formula  space group  method  result
Ti4ZnGa11  P4mm  r2SCAN  unscreened plasma energy of the conduction electrons 3.89 eV; smallest eigenvalue of the unscreened plasma frequency tensor 2.52 eV; lowest plasmon energy ħω_pl 15.17 eV; solar absorptance at zero transmittance 44 %; VLT (10 nm film) 14 %; spectral extent of optical hyperbolicity 0.00 eV
GaNiCoHf  F-43m, cubic  r2SCAN  unscreened plasma energy of the conduction electrons 3.50 eV; lowest plasmon energy ħω_pl 16.43 eV; solar absorptance at zero transmittance 52 %; VLT (10 nm film) 20 %; mean interband ε″ (800–2500 nm) 12
Hf4BaS8  R-3m, rhombohedral  r2SCAN+rVV10  unscreened plasma energy of the conduction electrons 2.91 eV; smallest eigenvalue of the unscreened plasma frequency tensor 0.74 eV; lowest plasmon energy ħω_pl 1.49 eV; width of the transparent region above the plasmon frequency 1.12 eV; solar absorptance at zero transmittance 66 %; VLT (10 nm film) 90 %
Hf4MoS  C2/m  r2SCAN  unscreened plasma energy of the conduction electrons 3.28 eV; smallest eigenvalue of the unscreened plasma frequency tensor 2.60 eV; lowest plasmon energy ħω_pl 19.64 eV; solar absorptance at zero transmittance 46 %; VLT (10 nm film) 19 %; spectral extent of optical hyperbolicity 0.00 eV